| Compound | Symmetry | Theory | Average Bader charge of Hf [e] | Average Bader charge of Ti [e] | Average Bader charge of Nb [e] |
|---|---|---|---|---|---|
| Hf4Ti3Nb | Pmm2 | DFT (r2SCAN) | 0.26 | 0.06 | -1.23 |